Relaxed structures from a DFT study of interstitial F at the In core of the 30° Shockley partial in InP (F-43m)

They can include metastable forms and reference structures, such as a clean host or a free molecule. Learned potentials proposed many of the starting structures, and made any amorphous part.

The defect in the dipole's cell (FIn288P288, charge -1), relaxed in r2SCAN:
577
Lattice="22.3452 -20.4671 0.9988 21.172 20.4671 -0.9253 0 0 16.707" pbc="T T T"
P 13.006 9.787 -0.404
In 27.548 7.222 -0.256
P 27.515 9.775 -0.257
In 15.434 10.624 -0.274
In 29.91 10.638 -0.348
P 17.896 6.385 -0.227
P 25.144 6.372 -0.197
In 20.312 7.225 -0.192
P 20.285 9.781 -0.208
In 22.697 10.628 -0.203
P 15.469 13.188 -0.248
P 22.699 13.184 -0.163
In 17.893 14.035 -0.171
In 25.104 14.036 -0.198
In 25.215 3.818 -0.135
P 17.969 16.594 -0.076
P 25.131 16.59 -0.114
In 20.393 17.466 -0.055
In 15.857 0.439 0.036
In 22.946 0.413 0.018
P 13.52 -0.483 0.142
In 27.987 -2.991 0.244
In 13.548 -3.035 0.295
P 30.528 -7.232 0.395
P 32.982 -3.753 0.388
In 11.177 -6.566 0.485
In 32.95 -6.338 0.492
P 11.226 -4.052 0.497
P 8.739 -7.288 0.618
In 6.347 -3.005 0.74
In 35.424 -2.932 0.85
P 6.392 -0.443 0.873
In 4.059 0.469 0.991
P 42.969 -0.443 1.102
In 40.582 0.426 1.173
P 4.405 3.003 1.243
P 35.614 -0.39 1.265
In 6.86 3.83 1.306
P 6.922 6.388 1.42
In 35.931 3.896 1.521
P 9.973 -0.638 1.641
P 35.972 6.444 1.56
In 9.362 7.203 1.618
P 11.892 2.92 1.719
P 33.524 3.135 1.697
In 31.132 7.313 1.719
P 31.127 9.851 1.736
In 11.797 10.665 1.668
In 14.302 3.821 1.846
P 14.245 6.379 1.764
P 28.757 6.393 1.832
P 16.656 9.781 1.823
In 26.31 10.629 1.838
In 28.812 3.835 1.9
P 21.525 6.376 1.903
In 16.669 7.222 1.852
In 23.934 7.224 1.892
P 23.904 9.779 1.882
In 19.075 10.627 1.881
P 19.095 13.186 1.919
P 26.305 13.183 1.876
In 21.509 14.041 1.936
P 31.264 -0.455 1.992
P 19.185 2.974 1.955
P 26.42 2.97 1.961
In 21.595 3.821 1.968
P 21.57 16.599 2.029
In 23.981 17.467 2.002
P 24.165 -0.445 2.114
In 12.245 0.41 2.146
In 19.348 0.425 2.132
In 26.556 0.417 2.085
In 21.943 -16.617 2.25
P 16.949 -0.429 2.185
P 19.535 -17.482 2.298
P 22.008 -14.06 2.335
In 24.426 -13.211 2.341
In 21.995 -6.394 2.34
P 21.926 -3.84 2.264
In 17.103 -2.98 2.299
In 24.337 -2.996 2.273
In 33.503 0.668 2.33
In 17.205 -13.187 2.398
P 24.445 -10.652 2.372
P 17.203 -10.636 2.426
In 19.612 -9.792 2.376
In 26.867 -9.81 2.417
P 19.583 -7.238 2.358
P 26.855 -7.25 2.386
In 14.754 -6.401 2.448
P 14.71 -3.848 2.409
P 29.228 -3.842 2.361
In 31.646 -2.96 2.404
In 29.277 -6.402 2.463
In 9.963 -3.101 2.482
P 31.728 -10.687 2.562
In 12.374 -9.809 2.57
P 12.358 -7.262 2.611
P 34.166 -7.224 2.605
In 7.533 -6.435 2.714
In 36.6 -6.405 2.827
P 7.559 -3.885 2.778
In 7.822 0.428 2.807
P 36.664 -3.841 2.917
In 39.111 -3.012 3.016
P 2.981 -0.441 3.102
P 39.369 -0.46 3.233
In 0.597 0.436 3.16
In 36.981 0.377 3.338
P 8.132 2.927 3.378
P 37.102 2.96 3.567
In 10.592 3.72 3.749
P 10.584 6.306 3.728
In 34.773 7.278 3.664
In 32.375 3.996 3.808
P 32.343 6.523 3.797
In 13.001 7.206 3.835
P 13.008 9.781 3.773
In 29.917 10.675 3.833
In 27.546 7.245 3.919
P 27.521 9.798 3.92
In 15.433 10.629 3.901
P 15.461 13.194 3.924
P 15.528 2.969 3.972
P 30.035 2.972 3.967
In 17.953 3.815 4.029
In 25.208 3.827 4.039
P 17.889 6.372 3.953
P 25.147 6.382 3.98
In 20.307 7.22 3.988
P 20.288 9.779 3.971
In 22.701 10.631 3.976
P 22.716 13.191 4.015
In 17.885 14.035 4.009
In 25.125 14.051 3.98
In 30.119 0.393 4.115
P 22.811 2.969 4.065
P 17.951 16.594 4.108
P 25.19 16.612 4.064
In 20.371 17.46 4.125
P 27.732 -0.451 4.201
P 20.576 -0.44 4.21
In 15.661 0.424 4.237
In 22.964 0.419 4.191
P 23.134 -17.474 4.335
In 25.556 -16.613 4.34
In 20.718 -2.991 4.348
In 18.323 -16.624 4.393
P 25.63 -14.055 4.434
In 20.801 -13.207 4.428
P 23.207 -7.244 4.436
In 18.379 -6.394 4.45
P 18.317 -3.842 4.381
P 25.561 -3.848 4.379
In 27.977 -2.996 4.422
P 13.223 -0.436 4.37
P 18.391 -14.063 4.471
In 28.057 -13.211 4.5
P 20.814 -10.648 4.462
P 28.092 -10.647 4.516
In 16.004 -9.795 4.526
In 23.229 -9.801 4.457
P 15.976 -7.247 4.519
In 25.627 -6.405 4.463
P 32.99 -3.731 4.545
In 13.478 -2.984 4.476
P 13.603 -10.65 4.622
In 30.52 -9.8 4.63
P 30.533 -7.224 4.569
In 11.113 -6.351 4.672
In 32.952 -6.32 4.661
P 11.059 -3.763 4.692
P 8.73 -7.245 4.798
In 6.434 -3.001 4.911
In 35.457 -2.977 5.013
P 6.736 -0.442 5.003
In 4.293 0.427 5.142
In 33.593 0.661 5.13
P 42.891 -0.447 5.287
In 40.51 0.429 5.358
P 4.443 2.982 5.414
P 35.836 -0.471 5.467
In 6.884 3.814 5.463
P 6.933 6.378 5.584
In 35.958 3.906 5.666
P 35.981 6.45 5.736
In 9.366 7.202 5.786
In 11.796 10.665 5.839
P 11.842 2.883 5.926
P 33.57 3.113 5.859
P 14.231 6.357 5.946
In 31.126 7.321 5.89
P 31.124 9.857 5.91
In 14.272 3.79 6.036
In 28.802 3.841 6.024
P 28.752 6.398 5.999
In 16.657 7.213 6.028
P 16.65 9.776 5.998
In 26.308 10.623 6.019
P 19.191 2.973 6.13
P 26.412 2.973 6.131
In 21.6 3.82 6.147
P 21.527 6.375 6.081
In 23.935 7.221 6.07
P 23.903 9.776 6.061
In 19.071 10.625 6.057
P 19.095 13.186 6.094
P 26.299 13.176 6.061
In 21.509 14.043 6.108
P 31.473 -0.378 6.192
P 21.573 16.602 6.197
In 23.984 17.477 6.161
P 16.968 -0.438 6.285
P 24.14 -0.448 6.302
In 19.362 0.424 6.274
In 26.521 0.42 6.264
In 21.93 -16.614 6.427
P 19.519 -17.48 6.468
P 22.003 -14.057 6.511
In 24.418 -13.2 6.519
P 24.447 -10.642 6.547
P 19.582 -7.237 6.543
In 21.994 -6.395 6.521
P 14.71 -3.856 6.536
P 21.924 -3.841 6.45
P 29.258 -3.817 6.529
In 17.101 -2.988 6.456
In 24.335 -2.998 6.453
In 17.213 -13.184 6.572
P 17.205 -10.633 6.61
In 19.614 -9.791 6.556
In 26.87 -9.8 6.596
P 26.866 -7.237 6.561
In 14.759 -6.408 6.605
In 29.29 -6.383 6.636
In 31.676 -2.911 6.565
In 12.099 0.398 6.566
P 31.728 -10.688 6.735
In 12.374 -9.815 6.701
P 12.36 -7.27 6.699
P 34.163 -7.225 6.774
In 7.527 -6.449 6.913
In 9.927 -3.097 6.92
In 36.599 -6.418 7.011
P 7.529 -3.905 7.003
P 36.659 -3.858 7.108
In 39.099 -3.007 7.203
P 2.996 -0.427 7.194
In 7.682 0.447 7.233
In 0.599 0.435 7.286
P 39.344 -0.454 7.451
In 36.975 0.45 7.55
P 8.089 2.965 7.58
P 9.931 -0.629 7.75
P 37.117 3.003 7.738
In 34.766 7.299 7.83
In 10.562 3.742 7.942
In 32.338 3.968 7.904
P 10.575 6.322 7.907
P 13.006 9.788 7.949
P 32.347 6.5 7.952
In 12.996 7.213 8.011
In 29.91 10.639 8.022
P 15.557 2.972 8.146
P 29.997 3.009 8.122
P 17.895 6.385 8.128
In 27.547 7.224 8.1
P 20.285 9.781 8.148
P 27.514 9.777 8.1
In 15.434 10.627 8.08
P 15.465 13.193 8.106
In 30.115 0.457 8.18
P 22.812 2.966 8.247
In 17.968 3.833 8.201
In 25.214 3.819 8.221
P 25.144 6.373 8.161
In 20.312 7.225 8.163
In 22.697 10.628 8.153
P 22.7 13.184 8.193
In 17.89 14.041 8.185
In 25.105 14.035 8.158
P 25.131 16.59 8.242
P 27.752 -0.444 8.341
P 17.96 16.602 8.285
In 20.387 17.468 8.302
P 20.54 -0.433 8.398
In 15.857 0.439 8.391
In 22.944 0.414 8.384
P 23.133 -17.476 8.503
In 25.559 -16.616 8.5
In 20.703 -2.985 8.526
P 13.52 -0.482 8.497
In 18.347 -16.613 8.573
P 18.397 -14.056 8.65
P 25.63 -14.059 8.599
In 20.806 -13.202 8.608
P 20.82 -10.645 8.639
In 23.234 -9.798 8.635
P 23.216 -7.241 8.613
In 18.365 -6.387 8.628
In 25.634 -6.399 8.638
P 18.296 -3.832 8.56
P 25.574 -3.841 8.553
In 13.549 -3.035 8.649
In 27.993 -2.991 8.586
In 28.061 -13.225 8.667
P 28.09 -10.658 8.69
In 15.989 -9.788 8.702
P 15.957 -7.235 8.699
P 30.527 -7.232 8.744
P 32.976 -3.756 8.712
P 13.576 -10.618 8.797
In 30.517 -9.808 8.805
In 11.177 -6.565 8.841
In 32.949 -6.343 8.835
P 11.226 -4.051 8.851
P 8.74 -7.288 8.98
In 6.347 -3.005 9.096
In 35.418 -2.986 9.179
P 6.392 -0.443 9.229
In 4.059 0.469 9.349
P 42.942 -0.438 9.464
In 40.546 0.426 9.541
P 35.687 -0.437 9.578
P 4.405 3.003 9.599
In 6.86 3.831 9.661
In 35.961 3.914 9.833
P 6.921 6.389 9.774
P 35.974 6.455 9.902
P 9.973 -0.638 9.997
In 33.469 0.671 9.978
P 33.538 3.179 9.971
In 9.361 7.203 9.972
In 11.795 10.665 10.02
P 11.892 2.92 10.073
P 14.244 6.38 10.118
In 31.153 7.276 10.077
P 31.136 9.822 10.094
In 14.302 3.822 10.2
In 28.817 3.837 10.229
P 28.765 6.391 10.184
In 16.667 7.225 10.206
In 23.934 7.224 10.248
P 16.654 9.784 10.178
P 23.904 9.779 10.238
In 19.073 10.629 10.235
In 26.31 10.628 10.195
P 26.306 13.182 10.231
P 31.265 -0.476 10.281
P 19.186 2.974 10.31
P 26.429 2.968 10.313
In 21.595 3.821 10.325
P 21.525 6.376 10.258
P 19.093 13.189 10.273
In 21.507 14.043 10.29
In 26.586 0.415 10.444
P 21.567 16.601 10.383
In 23.979 17.468 10.356
P 16.948 -0.43 10.54
P 24.186 -0.441 10.471
In 12.245 0.411 10.501
In 19.347 0.425 10.489
In 21.936 -16.618 10.605
P 21.931 -3.837 10.618
In 24.343 -2.993 10.626
P 19.524 -17.481 10.653
P 22.005 -14.06 10.689
In 17.21 -13.182 10.746
In 24.423 -13.211 10.695
P 24.445 -10.651 10.725
In 19.614 -9.789 10.728
P 19.586 -7.236 10.711
P 26.857 -7.247 10.738
In 21.997 -6.391 10.694
P 29.235 -3.838 10.709
In 17.102 -2.981 10.654
In 31.663 -2.985 10.742
P 17.204 -10.633 10.778
In 26.867 -9.809 10.77
In 14.754 -6.405 10.802
In 29.28 -6.402 10.814
P 14.71 -3.851 10.763
In 9.963 -3.101 10.836
P 31.727 -10.686 10.915
In 12.376 -9.817 10.922
P 12.358 -7.27 10.964
P 34.162 -7.222 10.956
In 7.533 -6.435 11.073
P 7.56 -3.886 11.134
In 36.596 -6.406 11.184
In 7.824 0.429 11.161
P 36.648 -3.837 11.276
In 39.093 -2.996 11.372
P 2.972 -0.44 11.456
In 0.586 0.436 11.514
P 39.278 -0.434 11.594
In 36.882 0.444 11.727
P 8.133 2.928 11.732
P 37.075 3.003 11.924
In 34.774 7.264 12.016
F 33.518 0.757 12.096
In 10.593 3.722 12.103
P 10.584 6.308 12.082
P 32.366 6.44 12.148
P 13.007 9.785 12.127
In 32.388 3.89 12.151
In 13 7.209 12.189
In 29.925 10.66 12.186
P 15.527 2.968 12.326
P 30.027 2.977 12.315
P 17.888 6.373 12.306
P 25.151 6.38 12.333
In 20.305 7.221 12.341
In 27.552 7.239 12.273
P 20.287 9.779 12.323
P 27.525 9.792 12.273
In 15.431 10.633 12.256
In 22.699 10.632 12.329
P 15.456 13.199 12.282
In 25.124 14.051 12.333
In 30.2 0.427 12.434
P 22.817 2.969 12.418
In 17.952 3.815 12.382
In 25.215 3.825 12.391
P 22.715 13.191 12.367
In 17.881 14.041 12.36
P 25.191 16.612 12.416
P 27.802 -0.442 12.55
In 22.975 0.418 12.545
P 17.942 16.603 12.458
In 20.365 17.464 12.478
P 20.584 -0.439 12.563
In 15.659 0.423 12.59
P 23.129 -17.474 12.689
In 18.32 -16.619 12.748
In 25.552 -16.612 12.694
P 18.319 -3.843 12.734
P 25.572 -3.842 12.732
In 20.72 -2.991 12.701
P 13.221 -0.438 12.724
P 18.387 -14.058 12.826
P 25.628 -14.056 12.787
In 20.799 -13.205 12.782
P 20.814 -10.646 12.815
In 23.23 -9.799 12.81
P 23.211 -7.24 12.789
In 18.378 -6.396 12.803
In 25.631 -6.401 12.816
In 13.478 -2.986 12.829
In 27.991 -2.992 12.774
In 28.055 -13.212 12.854
P 28.09 -10.648 12.87
In 16.002 -9.801 12.879
P 15.975 -7.251 12.873
P 30.529 -7.226 12.924
P 32.976 -3.737 12.908
P 13.601 -10.663 12.975
In 30.518 -9.803 12.984
In 11.114 -6.357 13.025
In 32.95 -6.331 13.017
P 11.06 -3.768 13.045
P 8.733 -7.257 13.151
In 6.434 -2.999 13.264
In 35.436 -2.998 13.382
P 6.736 -0.441 13.354
In 4.293 0.428 13.491
P 42.866 -0.442 13.636
In 40.477 0.431 13.703
P 4.443 2.982 13.765
In 6.884 3.815 13.816
P 35.818 -0.48 13.875
P 6.933 6.378 13.937
In 35.978 3.928 14.056
P 35.981 6.466 14.102
In 9.366 7.203 14.14
In 33.615 0.669 14.206
In 31.146 7.284 14.234
In 11.795 10.667 14.195
P 11.842 2.883 14.279
P 33.568 3.178 14.291
P 14.231 6.357 14.299
P 31.132 9.827 14.257
In 14.272 3.791 14.39
In 28.807 3.837 14.397
P 21.527 6.374 14.432
P 28.76 6.391 14.352
In 16.656 7.214 14.38
In 23.935 7.221 14.421
P 16.65 9.776 14.35
P 23.903 9.776 14.413
In 19.07 10.625 14.408
In 26.309 10.622 14.37
P 19.094 13.186 14.442
P 26.3 13.174 14.413
P 19.192 2.973 14.482
P 26.419 2.968 14.483
In 21.601 3.82 14.497
In 21.509 14.043 14.459
P 21.573 16.602 14.545
In 23.984 17.478 14.512
P 16.968 -0.439 14.636
P 24.163 -0.445 14.649
P 31.39 -0.427 14.593
In 19.361 0.423 14.624
In 26.554 0.415 14.609
P 19.507 -17.48 14.825
In 21.921 -16.614 14.78
P 21.928 -3.839 14.803
In 17.101 -2.989 14.809
In 24.339 -2.996 14.805
P 21.998 -14.057 14.865
In 17.217 -13.178 14.931
In 24.415 -13.201 14.872
P 24.444 -10.643 14.901
In 19.616 -9.788 14.91
P 19.584 -7.235 14.896
P 26.862 -7.24 14.916
In 21.996 -6.393 14.874
P 14.71 -3.859 14.889
P 29.249 -3.825 14.891
In 12.099 0.398 14.919
P 17.206 -10.629 14.966
In 26.868 -9.802 14.95
In 14.759 -6.412 14.958
In 29.286 -6.392 14.994
In 31.676 -2.966 14.958
P 31.728 -10.687 15.089
In 12.375 -9.823 15.054
P 12.36 -7.277 15.052
P 34.161 -7.222 15.134
In 7.527 -6.45 15.26
In 9.927 -3.097 15.272
In 36.596 -6.413 15.373
P 7.529 -3.905 15.354
P 36.648 -3.851 15.481
P 2.997 -0.426 15.541
In 39.092 -3.009 15.56
In 0.601 0.437 15.624
In 7.682 0.448 15.585
P 39.339 -0.455 15.814
P 8.089 2.966 15.933
In 36.977 0.45 15.978
P 9.93 -0.629 16.101
P 37.114 3.008 16.124
In 34.764 7.3 16.204
In 10.563 3.742 16.296
P 10.575 6.322 16.26
P 32.344 6.504 16.329
In 32.329 3.973 16.365
In 12.996 7.212 16.365
P 15.558 2.972 16.498
P 29.99 3.006 16.496
In 30.119 0.458 16.621
P 22.813 2.966 16.597
In 17.968 3.832 16.553
P 20.541 -0.433 16.745
P 27.75 -0.445 16.708
P 23.133 -17.475 16.851
In 18.345 -16.611 16.938
In 25.559 -16.616 16.851
P 18.296 -3.832 16.913
P 25.57 -3.843 16.908
In 20.703 -2.985 16.877
P 18.397 -14.054 17.008
P 25.631 -14.058 16.952
In 20.806 -13.202 16.964
In 28.062 -13.225 17.02
P 28.091 -10.658 17.044
P 20.82 -10.645 16.993
In 23.234 -9.799 16.99
P 23.214 -7.242 16.966
In 18.365 -6.387 16.982
In 25.632 -6.4 16.993
In 15.988 -9.787 17.059
P 15.957 -7.234 17.054
P 13.576 -10.616 17.156
In 30.518 -9.808 17.16
